Computed values

- CaMoO₄(001) covered by Rh(111): r2SCAN+rVV10 with HSE06 band edges n-type SBH 1.04 eV
- interface between NiB and AlGaN₂(0001̄): r2SCAN with HSE06 band edges (remark: this method failed its lab check) n-type SBH 1.52 eV, p-type SBH 2.66 eV
- WRh3 on AlGaSb2(001): r2SCAN with HSE06 band edges (remark: this method failed its lab check) n-type SBH 0.63 eV, p-type SBH 0.22 eV
- Pnnm CuSe2(101) on P-4m2 InGaSb2(001) [zincblende (100)]: r2SCAN+rVV10 with HSE06 band edges (remark: this method failed a lab check: a barrier's change between two metals on one substrate) n-type SBH 0.37 eV, p-type SBH -0.26 eV